Calculated properties

2H-MoS2, rhenium substitutional on molybdenum, 2H polytype, at the measured lattice, charge +1, atom: Mo with 6 S at 2.40 Å, 3.2 Å from the defect / r2SCAN ΔSCF (remark: such values missed their lab check, which had only other elements) / core-level Mo 3d binding-energy shift (relative to the perfect crystal): 0.48 eV / initial-state part of the Mo 3d shift (relative to the perfect crystal): 0.48 eV / final-state (screening) part of the Mo 3d shift (relative to the perfect crystal): 0.00 eV